DFT results

compound	system	method	length of the new Cl-Zr bond in the product [Å]
β-ZrF4(100) with one extra ZrF4 unit	ligand transfer F* + SiCl3(CH3) → Cl* + SiFCl2(CH3), which hands Cl to the added Zr atom (originally bonded to 6 F), periodic surface cell, 1.54 nm² in area	r²SCAN+rVV10	2.35